Calculated properties

When Al3Zr4 (#191) (0.2 at.% Al-rich) is calculated with r²SCAN + transition-state theory with r²SCAN vibrations (remark: this method missed its lab check on diffusion in compounds; leaves out a mechanism that could be faster; a lower path may exist), the Ea of Al net-transport diffusivity (not tracer) at 300 °C, ⊥ c is 3.65 eV, the lg(D⊥c/(cm²/s)) of Al, net-transport non-tracer diffusivity, T = 100 °C is -50.8, the lg(D⊥c/(cm²/s)) of Al, net-transport non-tracer diffusivity, T = 300 °C is -33.6, the lg(D⊥c/(cm²/s)) of Al, net-transport non-tracer diffusivity, T = 400 °C is -28.8, the basal-plane Arrhenius prefactor of the net-transport diffusivity of Al, not tracer is 0.03 cm²/s and the basal-plane activation volume ΔV* of the net-transport diffusion coefficient of Al (not the tracer coefficient) is 0.34 atomic volumes.
When Ni5Al3 (Cmmm) (0.2 at.% excess Ni, with the a axis shorter than b) is calculated with r²SCAN + transition-state theory with r²SCAN vibrations (remark: this method missed its lab check on diffusion in compounds; a lower path may exist; a lower form of the defect may exist), the Arrhenius activation energy of the a-axis net-transport diffusion coefficient (not the tracer one) of Al at 300 °C is 3.44 eV, the log₁₀ of the a-axis Al diffusivity for net mass transport (not the tracer diffusivity) in cm²/s at 100 °C is -48.9, the log₁₀ of the a-axis Al diffusivity for net mass transport (not the tracer diffusivity) in cm²/s at 300 °C is -32.8, the log₁₀ of the a-axis Al diffusivity for net mass transport (not the tracer diffusivity) in cm²/s at 400 °C is -28.3, the frequency factor D0 for net Al transport along a (not the tracer value) is 0.003 cm²/s and the Va of D_Al parallel to the a-axis (net-transport diffusivity, not tracer) is 0.82 atomic volumes.
We ran PBEsol + transition-state theory with r²SCAN vibrations on Al3Nb (I4/mmm) (0.2 at.% excess Nb, D022 structure) (remark: the same calculation in r2SCAN missed its lab check on diffusion in compounds; leaves out a mechanism that could be faster; a lower path may exist) and found that its activation energy for net-transport (non-tracer) diffusion of Al along the c axis at 300 °C is 2.76 eV, its log10 of the mass-transport (non-tracer) diffusion coefficient of Al along the c axis in cm²/s at 100 °C is -38.8, its log10 of the mass-transport (non-tracer) diffusion coefficient of Al along the c axis in cm²/s at 300 °C is -25.8 and its log10 of the mass-transport (non-tracer) diffusion coefficient of Al along the c axis in cm²/s at 400 °C is -22.2.
We ran RPBE + transition-state theory with r²SCAN vibrations on YAl2 (#227) (0.2 at.% Al-rich) (remark: the same calculation in r2SCAN missed its lab check on diffusion in compounds; a lower path may exist) and found that its Arrhenius activation energy of the Al net-transport diffusion coefficient (not the tracer one) at 300 °C is 2.27 eV, its log₁₀ of the Al diffusivity for net mass transport (not the tracer diffusivity) in cm²/s at 100 °C is -33.5, its log₁₀ of the Al diffusivity for net mass transport (not the tracer diffusivity) in cm²/s at 300 °C is -24.1 and its log₁₀ of the Al diffusivity for net mass transport (not the tracer diffusivity) in cm²/s at 400 °C is -20.8.
We ran PBEsol + transition-state theory with r²SCAN vibrations on Al5Mo (R-3c) (0.2 at.% excess Al) (remark: the same calculation in r2SCAN missed its lab check on diffusion in compounds; a lower path may exist) and found that its Ea of Al net-transport diffusivity (not tracer) at 300 °C, ⊥ c is 1.53 eV, its lg(D⊥c/(cm²/s)) of Al, net-transport non-tracer diffusivity, T = 100 °C is -22.0, its lg(D⊥c/(cm²/s)) of Al, net-transport non-tracer diffusivity, T = 300 °C is -14.8 and its lg(D⊥c/(cm²/s)) of Al, net-transport non-tracer diffusivity, T = 400 °C is -12.8.